Compound  Symmetry  Theory  Remark  E − E(P-43m ordering) [meV/atom]
CrAg3Te4  Ima2, No. 46  mBEEF  doubtful: it includes the strain energy of another functional's geometry  53.40
NaAg3HfS4  Imm2, No. 44  hybrid DFT (HSE06)  -  43.31